Computed values

compound, theory, remark, ΔE_rxn (species adsorbed separately) [eV]
*Mo(C6H6) → *Mo + *C6H6 on Mo(321), r²SCAN+rVV10//rev-vdW-DF2, this method puts whole depositions too far uphill, 0.16